Computed values

1. rutile (O$_2$Ti), biaxial ε$_∥$ = -1.2%, (100) plane: GFN1-xTB (tight binding) strain energy per atom 2.105 meV per atom, average in-plane stress (tensile positive) -3.015 GPa
2. Ge$_2$N$_4$Si (Pm), [010] axis strained uniaxially by +1%: DFT-LDA volume per atom 11.6 Å3/atom